Calculated properties

diamond (C), O_C–Sn_C complex, charge -2 by r²SCAN (remark: such values missed their lab check) => initial-state ΔEB(C 1s), defective minus perfect crystal, for a single atom 2.8 Å from the defect centre (highest signed value of 3 site types there) -1.69 eV, C 1s binding energy shift from the defect-free crystal in the initial-state approximation, for one atom 3.1 Å from the defect centre (lower value of 2 site types at this distance) -1.47 eV, mean C 1s BE shift vs. defect-free bulk in the initial-state approximation (2 atoms 3.1 Å from the defect centre, higher-valued of 2 groups at this distance) -1.32 eV
amorphous Al₂O₃ surface at a coverage of 7.2 OH per nm², surface O atom (bonded to 2 Al; 4.9 Å below the adsorbate-free surface's top heavy atom) beside reacted MoF6 (split into F5MoO (with O from the slab, with no bond to the surface) and F (on Al)), coverage 0.90 per nm² by HSE06 ΔSCF on r2SCAN+rVV10 geometries (remark: its lab check passed, but had no case like this; one small patch, and a learned potential made the glass; the surface is metastable, as it has a lower form; includes a rearrangement of the slab; other products may be lower) => O 1s binding energy (referenced to the vacuum level of the adsorbate-free surface, calibrated to one measured line) 534.45 eV, O 1s relative binding energy (substrate line set to zero) -1.54 eV
H₃O⁺-assisted cleavage of the Si–N bond of SiF₃-NHSiH₃ (a Si3N4 model cluster) by HF in water, 3 further explicit waters, etchant at 1 mol/L, its parts already together, associative path by B3LYP-D4/C-PCM (remark: this method missed its lab check; rough, as its top isn't a saddle; ωB97M-V's Si-N barriers are far below those from measured etch rates) => free energy difference at 25 °C between the two points that fix the ωB97M-V barrier (upper minus lower) 58.6 kJ mol⁻¹
NH₂ adsorbed on GaN(0001) with OH on 3/4 of the top Ga atoms and H₂O on the remaining 1/4, coverage 0.95 per nm², intact by r2SCAN+rVV10 (remark: not checked against measurements; the slab has an unscreened polarization field; the surface is metastable, as it has a lower form) => ΔE_ads (negative means binding) -0.38 eV
amorphous ternary oxide containing indium and gallium in a mole ratio of 3 to 1, O atom (bonded to 3 In and 1 Ga; 3.65 Å from the defect) at interstitial H (charge +1; as a hydroxyl; nearest metals Ga at 2.5 Å, In at 2.7 Å, Ga at 2.9 Å, Ga at 3.2 Å and In at 3.2 Å) by r²SCAN (remark: such values missed their lab check; a learned potential made the glass) => ¹⁷O C_Q -3.59 MHz, quadrupole asymmetry parameter η 0.06
a-Ta₂O₅ with a surface OH coverage of 4.7 per nm², MoO2Cl2 adsorbed on a full inhibitor layer of ethanol (bound by EtOH + OH* → C2H5O* + H2O; 4.7 per nm²), less one molecule per cell,, 1.27 nm² cell by transition-state theory on HSE06-D3(BJ)//r2SCAN+rVV10 (remark: not checked against measurements; one patch of a glass that a learned potential made; the slab has a lower form; with estimated vibrations) => Arrhenius E_des for intact molecular desorption at 400 °C 0.98 eV, log10 of the molecular desorption rate constant in s⁻¹ at 250 °C 9.3, log10 of the molecular desorption rate constant in s⁻¹ at 400 °C 11.5, log10 of the molecular desorption rate constant in s⁻¹ at 550 °C 12.8
gaseous [MoBr4]2 by ωB97M-V//PBE0-D3(BJ) (remark: a ground state's spin is unsure) => spin multiplicity of the lowest-energy spin state 5
GaEt3 adsorbed on fluorinated wurtzite ZnO(10-10), with 11.9 F per nm², coverage 0.75 per nm², intact by ωB97M-V//r2SCAN+rVV10 (remark: not checked against measurements; partly dissociated, with a bond stretched by over 18%; the surface is metastable, as it has a lower form; at best metastable, as a reacted form is lower in r2SCAN+rVV10; a bond of the surface opens) => ΔE_ads (negative means binding) -1.20 eV
gaseous SnCl2I2⁺, doublet, cation of: dichlorodiiodotin by ωB97X-D3(BJ) => zero-point energy EZP 0.106 eV, lowest vibrational frequency in the harmonic approximation 57 cm-1, highest harmonic frequency ω_max 456 cm-1
Cr-substituted wurtzite AlN (16.7% cation-site substitution), stress-free, one quasi-random Al40Cr8N48 cell, single domain by r²SCAN (remark: not checked against measurements; the gap is narrow, which makes responses unsure) => piezoelectric modulus e33 1.59 C/m2, piezoelectric modulus e31 -0.48 C/m2, piezoelectric modulus e15 -0.15 C/m2, effective e31 of a clamped film -1.20 C/m2
Ga2O3 (space group C2/m), slip by [010] on (-201), between atomic planes 1.07 Å apart, axes b < c < a by HSE06 on r2SCAN geometries (remark: not checked against measurements) => unstable stacking-fault energy, relaxed only along the normal 1427 mJ/m²
dried amorphous SiO2, with strained, exposed Si and 1.4 free OH per nm², C atom (in C9H24N3Zr; bonded to 3 H and N; C-N 1.44 Å; one of 2 alike) of reacted Zr(NEtMe)4 (split into C9H24N3Zr (on O and Si) and C3H8N (on Si)), coverage 0.69 per nm² by r2SCAN on r2SCAN+rVV10 geometries (remark: one small patch, and a learned potential made the glass; the surface is metastable, as it has a lower form; other products may be lower) => net Bader charge of the carbon atom in the ground state 0.48 e, QTAIM charge of C in the presence of the core hole, including the hole's charge -0.73 e, Bader electron gain ΔN of the adsorbate in response to core ionization (overestimates the transferred charge) 0.13, difference between the highest and lowest initial-state C 1s shifts of like atoms 0.33 eV
alpha-GeTe, Ruᵢ defect by DD-RSH-CAM (remark: a lower state may be missing; spin-orbit coupling matters here, and is left out; less sure for a partly filled d or f shell; a charge may not be stable; this method missed its lab check) => acceptor ionization energy (0/1−) 0.39 eV, transition level ε(0/1−) measured down from the CBM 0.16 eV, transition level ε(1−/2−) measured from the VBM 0.48 eV, transition level ε(1−/2−) measured down from the CBM 0.07 eV
the gas-phase reaction Rh(allyl)3 + NH3 → Rh(allyl)2(NH2) + propene by PBE0-D3(BJ) (remark: not checked against measurements) => enthalpy change of the reaction at 298 K 80.9 kJ mol⁻¹, ΔS_rxn at 298 K and 1 bar 36 J/(mol K)
clean (10-10) face of GaN, reaction In (adatom) + Ga (top layer) → In (top layer) + Ga (adatom) (an adatom's exchange into the top layer), 1.32 nm² cell by RPBE//r2SCAN+rVV10 (remark: not checked against measurements) => forward reaction barrier, Ea,fwd 1.94 eV, barrier for the reverse reaction 1.03 eV
MoSi₂ (space group I4/mmm), free-standing (110) slab, 0.68 nm thick,, 3 atomic layers, with 5.6 F atoms/nm² adsorbed in an ordered layer on the top face, 300 K, current along [1-1-1] by r²SCAN (remark: not checked against measurements) => G_ball/W 4.19 G₀/nm, Sharvin conductance per unit area 0.478 ×10¹⁵ S/m², conductance per unit cross section relative to bulk in the ballistic limit 3.53, fraction of bulk conductivity at the same constant scattering time 2.15, ballistic conductance normalised by that of the bare film for the same transport direction 0.843
silicon (100)-(2×1) with a single chlorine on each dimer atom, etch step (*Si)SiCl3 + *Si-Cl → *Si-*Si + SiCl4(g) (SiCl4 leaving, with a neighbour's Cl; once the site has reacted with 2 Cl2), 1.18 nm² cell by r2SCAN+rVV10 (remark: this method missed its lab check on barriers; includes the strain of a crowded layer) => ΔE‡ 0.42 eV, Ea,rev (from the adsorbed products) 1.09 eV, overall activation barrier including product desorption (maximum energy increase from any state to a subsequent one) 0.42 eV
amorphous In-Ga-Zn oxide (In:Ga:Zn = 1:1:4), O atom (of a hydroxyl; neighbours Zn at 2.05 Å (which has 4 O), Zn at 2.05 Å (4 O), Zn at 2.15 Å (4 O); H at 0.987 Å; 0.99 Å from the defect) at interstitial H (charge +1; as a hydroxyl; nearest metals Zn at 2.5 Å, Zn at 2.5 Å, Zn at 2.6 Å, Zn at 2.7 Å and Ga at 3.2 Å) by LAK on r2SCAN geometries (remark: such values missed their lab check; a learned potential made the glass) => ¹⁷O C_Q -5.14 MHz, quadrupole asymmetry parameter η 0.30
bare monoclinic HfO2(-111), etch step CHF3(g) → CF2 (near the surface, with no covalent bond to it) + F (on 1 Hf) + H (on 1 O) (CHF3 breaking its C-F bond), 1.31 nm² cell by RPBE//r2SCAN+rVV10 (remark: not checked against measurements) => E_ads before reaction (negative = bound) 0.12 eV, reaction energy relative to the separated reactants 0.84 eV
rhombohedral TiBaO₃, La_Ti defect by DD-RSH-CAM (remark: a lower state may be missing; a charge may not be stable; the carriers may be the host's own; a further charge may be stable; this method missed its lab check) => highest stable defect charge state 1 e
[Pd(C₆H₄N₃)(H₂O)₃]⁺ dissolved in water, square planar, singlet, ligand bound by 1 ring N; ligand, in any protonation state: benzotriazole by ωB97M-V/SMD//B3LYP-D4 with no outer waters => Pd–N(ring) Wiberg bond index 0.51, minimum palladium–water Wiberg bond index 0.24, maximum Pd–OH₂ Wiberg bond index 0.32
gaseous GaMe2(SiMe3)⁺, doublet, cation of: dimethyl(trimethylsilyl)gallium by ωB97X-D3(BJ) => Ga–C interatomic distance (central atom to ligand) 1.938 angstrom, r(Ga-Si) 2.655 angstrom, angle between two Ga–C bonds 148 °, C–Ga–Si valence angle 106 °
decomposition of adsorbed CH₃OH to adsorbed CH₃ and OH over the Mo/N-terminated (001) surface of β-Mo₂N by RPBE//rev-vdW-DF2 => forward activation barrier from the adsorbed reactant 1.40 eV, apparent activation energy relative to the gas-phase reactant 1.07 eV
the reaction CH2C(CH)NCH* → CHC(CH)NCH* + H* on Si-terminated CoSi2(111) by r2SCAN+rVV10//rev-vdW-DF2 (remark: not checked against measurements) => ΔE of reaction with adsorbates at infinite separation 0.37 eV